Calculated properties

rev-vdW-DF2 predicts that an ordered monolayer of the carboxylic acid C13H10O2 (R-COOH → RCOO* + H*, R = biphenyl-4-yl, H* on a surface anion) on clean (10-10) facet of GaN (remark: not checked against measurements; a small difference, which magnifies errors) has an incremental reaction energy per added molecule (2.43 → 3.04 nm⁻², negative if exothermic) of -4.5 eV and an incremental reaction energy per added molecule (3.04 → 4.06 nm⁻², negative if exothermic) of -2.9 eV.
DFT (r2SCAN) predicts that substitutional mercury on the gallium site in zinc-blende GaP (charge -1) has a mean Bader charge per atom for 4 P atoms lying 2.5 Å from the defect center of -0.70 e and a mean Bader charge per atom for 12 Ga atoms lying 3.9 Å from the defect center of 0.80 e.
LAK on r²SCAN geometries gives InGaZnO4 in the R3m structure with 25% Pb occupancy of the Zn positions (dopant density 3.1×10²¹ cm⁻³) (crystal with Ga and Zn in separate layers, periodic array of neutral dopants, at the undoped r2SCAN lattice, site symmetry m, no spin-orbit coupling) (remark: not checked against measurements; the host is distorted throughout the cell; one dopant per cell can't show mixed charge states) a number of free carriers per dopant atom in the host bands of 0.00.
RPBE on rescaled r²SCAN geometries gives a freestanding 1.17-nm-thick (111)-oriented thin film of HfN (Fm-3m) (9 atomic layers, both faces Hf-terminated, 300 K, current along [1-21]) (remark: not checked against measurements; functionals differ widely on its moments) a ballistic conductance divided by width (Gb/W) of 10.1 G₀/nm, a conductance per unit cross-section in the ballistic limit of 0.661 ×10¹⁵ S/m², a Sharvin conductance per unit area relative to the bulk value of 0.583, a σ/σ_bulk (same constant τ) of 0.220 and a majority-spin fraction of the ballistic conductance of 44 %.
HISS gives vacant O site near the boundary between non-crystalline ZrO2 and non-crystalline SiO2 (3.0 Å into the amorphous ZrO2 from interface 2, at a site bonded to 4 Zr) (remark: one site in one model; the glass itself may hold the carrier; a lower structure may be missing; the same calculation in HSE06 missed its lab check) a thermodynamic transition level ε(+2/0) relative to the valence band maximum of amorphous ZrO2 of 5.49 eV.
DFT (r2SCAN) gives interstitial Co in luzonite Ga3AlAs4 (P-43m) (an ordered alloy) a distance between Co and its nearest neighbor Al in the +1 charge state of 2.54 Å and a distance between Co and its nearest neighbor As in the 0 charge state of 2.39 Å.
binary-encounter-Bethe (BEB) theory on G0W0 levels//ωB97X-D3(BJ) gives gaseous GeHF2Cl (name: chlorodifluorogermane) (remark: not checked against measurements) a total electron-impact ionization cross section at 15 eV of 0.381 Å², a total electron-impact ionization cross section at 20 eV of 2.00 Å², a total electron-impact ionization cross section at 30 eV of 4.78 Å², a total electron-impact ionization cross section at 50 eV of 7.39 Å², a total electron-impact ionization cross section at 70 eV of 8.21 Å² and a total electron-impact ionization cross section at 100 eV of 8.32 Å².
r²SCAN ΔSCF on r²SCAN+rVV10 geometries gives an F atom (bonded to 2 Cu of the surface; F-surface Cu 2.05 to 2.10 Å; one of 2 alike) of reacted SF6 (split into F3S (with no bond to the surface) and 3 × F (on Cu)) on bare Cu(100) slab (coverage 0.99 per nm²) (remark: its lab check passed, but had no case like this; other products may be lower) a F 1s BE (vs. EF, one-point calibration to experiment) of 683.61 eV.